Pt3PdGeSi3 [Pm], +3% biaxial strain in the (100) plane / vdW-DF2 / volume 18.2 Å³/atom
thorium dodecaboride [Fm-3m], (111)-plane biaxial strain: -1.2% / DFT-r2SCAN / lattice constant a 7.545 Å / density 5.595 g/cm³ / mean distance to the nearest neighbour 1.817 Å / shortest distance from B to its first shell of neighbours 1.724 Å / longest distance from B to its first shell of neighbours 1.806 Å / strain normal to the (111) plane 0.283 %; vs measured: unstrained ThB12 (fcc, Fm-3m): a = 7.612 Å
Fe<sub>5</sub>NiO<sub>8</sub> [R-3m], (0001)-plane biaxial strain: +0.5% / PET-OMat-S (machine-learned potential) (remark: not the ground state) / energy relative to the unstrained cell 0.461 meV/atom / mean in-plane stress, positive in tension 1.338 GPa
InGaAs2 [P3m1] / DFT-PBEsol (remark: doubtful: it includes the strain energy of another functional's geometry) / energy of formation -0.21 eV/atom
Co<sub>3</sub>Mn<sub>2</sub>S<sub>2</sub> [R-3m], (0001)-plane biaxial strain: -4.5% / WC / computed band gap 0.00 eV
ordered In<sub>0.5</sub>Al<sub>0.5</sub>O [R-3m], using the HgAlO<sub>2</sub> cell parameters / DFT-PBEsol / density of states within about 0.2 eV of the Fermi level 0.108 states/eV per atom
indium sulfide [Imm2] / DFT (LDA) / energy of formation -0.61 eV/atom; vs measured: In2S3 (I41/amd): formation enthalpy -355.6 kJ/mol (298 K)
δ-molybdenum mononitride [P6<sub>3</sub>mc], (0001)-plane biaxial strain: +1% / DFT-PBE (remark: doubtful: the average over energy may be far from the value at the Fermi level itself, and can even change the other way) / density of states within about 0.4 eV of the Fermi level 0.399 states/eV per atom